| Compound | Symmetry | System | Theory | Remark | Result | expt. |
|---|---|---|---|---|---|---|
| CaPdAgSi2 | I-4m2 | - | LAK | - | density of states N(E) averaged over approximately E$_F$ ± 0.2 eV 0.414 states/eV per atom | - |
| InBiS$_2$ | R-3m | +2.4% biaxial strain in the (0001) plane, other dimensions held | HSE06 | - | density of states N(E) averaged over approximately E$_F$ ± 0.2 eV 0.127 states/eV per atom | - |
| Zr$_3$S$_2$Se$_2$Te$_2$ | P-3m1 | -1% biaxial strain in the (0001) plane | rev-vdW-DF2 | - | density of states N(E) averaged over approximately E$_F$ ± 0.2 eV 0.254 states/eV per atom; E$_{strain}$ 2.188 meV atom⁻¹; average in-plane normal stress (+ tensile, − compressive) -1.219 GPa | - |
| Zr$_2$S | P6$_3$/mmc | at 2.5 GPa | GFN1-xTB (tight binding) | - | density of states N(E) averaged over approximately E$_F$ ± 0.2 eV 3.614 states/eV per atom | - |
| CrMn$_2$Co | Fm-3m | - | WC | doubtful | density of states N(E) averaged over approximately E$_F$ ± 0.2 eV 0.427 states/eV per atom; average Fermi velocity 2.759 10⁵ m/s; spin polarisation near the Fermi level 52.56 %; max. atomic spin moment m$_s$ 2.832 μ_B | - |
| LaFeO3 | Imma | - | PBEsol | - | density of states N(E) averaged over approximately E$_F$ ± 0.2 eV 0.540 states/eV per atom; spin polarisation near the Fermi level -64.48 %; max. atomic spin moment m$_s$ 2.453 μ_B | LaFeO3 (Pnma): ordered moment = 4.6 μB (for Fe) |
| NiPd$_2$CuSn$_4$ | C2/m | -1.2% uniaxial strain along [001] | PBEsol | - | density of states N(E) averaged over approximately E$_F$ ± 0.2 eV 0.466 states/eV per atom; E$_{strain}$ 0.589 meV atom⁻¹; uniaxial stress σ (positive in tension) -0.788 GPa | - |
| Zr$_2$MoAu | P4/mmm | - | HSE06 | - | density of states N(E) averaged over approximately E$_F$ ± 0.2 eV 0.524 states/eV per atom; average Fermi velocity 5.714 10⁵ m/s | - |